amorphous In-Ga-Zn oxide (In:Ga:Zn = 2:1:3), In atom (bonded to 6 O; 3.71 Å from the defect) at an O vacancy holding two H (charge 0; as two H on metals; the missing O was bonded to 2 In and 2 Zn; nearest metals In at 2.2 Å, In at 2.2 Å, Zn at 2.4 Å, Zn at 3.1 Å and Zn at 3.1 Å) | r²SCAN (remark: not checked against measurements; a learned potential made the glass; with the core hole its sign may differ) | In 1s binding energy shift in the initial-state approximation, relative to the In mean in the pristine film 0.25 eV | initial-state indium 1s core-electron binding energy minus that of the same atom without the defect -0.05 eV
K_i in amorphous ZrB2, inserted into the largest voids, then relaxed, average over sites | r²SCAN (remark: this method missed its lab check; a learned potential made the glass; single hops understate the barrier to diffusion) | minimum single-hop barrier 2.92 eV | transition-state solution energy for the easiest hop, relative to bulk potassium 6.98 eV